Computed values

| compound | space group | case | theory | remark | highest phonon wavenumber at q = 0 (without LO–TO splitting) [cm⁻¹] |
|---|---|---|---|---|---|
| CuRuTa2 | P4/mmm, tetragonal | - | PET-OMat-S (machine-learned potential) | without LO-TO splitting | 171 |
| La2SiO5 | C2/c, monoclinic | +3% isotropic strain within the (001) plane | PBEsol | without LO-TO splitting | 895 |
| RhGa2 | P4/mmm, tetragonal | - | PBEsol | without LO-TO splitting | 261 |
| BaAl2PbO6 | R-3, rhombohedral | - | SevenNet-0 (machine-learned potential) | without LO-TO splitting | 573 |
| Cu8Ga | I4/mmm, tetragonal | - | MACE-MPA-0 (machine-learned potential) | without LO-TO splitting | 203 |
| CaNi2GeSi | P4/nmm, tetragonal | - | PBEsol | without LO-TO splitting | 346 |
| LaSF | P4/nmm, tetragonal | -0.5% isotropic strain within the (001) plane | PBEsol | without LO-TO splitting | 335 |
| Al3ScO6 | R-3, rhombohedral | - | MACE-MPA-0 (machine-learned potential) | without LO-TO splitting | 771 |
| C10H8I2N2Pt | C2/c, monoclinic | P = 2 GPa | rVV10 | without LO-TO splitting | 3130 |
| Co4AgTi5 | P4/mmm, tetragonal | - | PBEsol | without LO-TO splitting | 308 |
| MgAlInHfO6 | R3 | - | MACE-MPA-0 (machine-learned potential) | without LO-TO splitting | 672 |
| Ca2Ge3O8 | C2/m, monoclinic | - | rigid-ion Morse (force field) | without LO-TO splitting | 877 |
| EuMgSb | I4/mmm, tetragonal | - | MACE-MPA-0 (machine-learned potential) | without LO-TO splitting | 200 |
| PtPd6Ag | P4/mmm, tetragonal | - | PET-OMat-S (machine-learned potential) | without LO-TO splitting | 204 |
| Tl2H4AsPO8 | C2, monoclinic | - | MACE-MPA-0 (machine-learned potential) | without LO-TO splitting | 2595 |
| IrCuN4 | Cmmm, orthorhombic | - | SevenNet-l3i5 (machine-learned potential) | without LO-TO splitting | 695 |
| Y2MgAl | P4/mmm, tetragonal | - | PET-OMat-S (machine-learned potential) | without LO-TO splitting | 231 |
| Lu2Hf2O7 | C2/m, monoclinic | - | MACE-MPA-0 (machine-learned potential) | without LO-TO splitting | 831 |
| Na2CrO4 | R-3, rhombohedral | (0001) in-plane biaxial strain of +1%, no out-of-plane cell relaxation | PBEsol | without LO-TO splitting | 955 |
| Mg3In2Ge3 | Immm, orthorhombic | - | PET-OMAD-S (machine-learned potential) | without LO-TO splitting | 241 |
| Cr2FeGa | F-43m, cubic | - | PBEsol | doubtful; without LO-TO splitting | 295 |
| Ga3Al2N3P2 | Cm, monoclinic | - | PET-OMat-S (machine-learned potential) | without LO-TO splitting | 655 |
| Zr3CoBi | P21/m, monoclinic | - | PBEsol | without LO-TO splitting | 294 |
| BaSr2CdTe4 | P2/m | - | PBEsol | without LO-TO splitting | 151 |
| C12H11Cl3CoN6 | P-1, triclinic | P = 1 GPa | CHGNet 0.3.0+D3(BJ) (machine-learned potential) | without LO-TO splitting | 3193 |
| La2In2Ge2O | I4/mmm, tetragonal | - | PBEsol | without LO-TO splitting | 283 |
| TiPt2Al | P4/mmm, tetragonal | -3% isotropic strain within the (001) plane | HSE06 | without LO-TO splitting | 370 |
| HfPdNiAl | F-43m | - | HSE06 | without LO-TO splitting | 254 |
| C2H6N10S2 | P-1, triclinic | P = 4.5 GPa | r2SCAN+D3(BJ) | without LO-TO splitting | 3204 |
| Ag4CuIn | F-43m, cubic | - | PBEsol | without LO-TO splitting | 285 |
| RbPbGeO3F | P-6m2, hexagonal | - | SevenNet-l3i5 (machine-learned potential) | without LO-TO splitting | 803 |
| CsNa2P | R3m, rhombohedral | - | SevenNet-0 (machine-learned potential) | without LO-TO splitting | 226 |